r²SCAN on HSE06 geometries run on m-HfO2, nitrogen–calcium complex (N_O–Ca_Hf), charge 0, spin 1/2, on the O site with 3 Hf at a mean 2.08 Å, about C1 symmetry, nucleus: O with 4 Hf at 2.15 to 2.27 Å, 3.6 Å from the atom with the most spin (remark: in a test radical the isotropic part was over 25% off the all-electron value) finished: isotropic ¹⁷O hyperfine coupling a = -3.23 MHz, axial ¹⁷O hyperfine coupling b (A∥ = a + 2b) = -1.03 MHz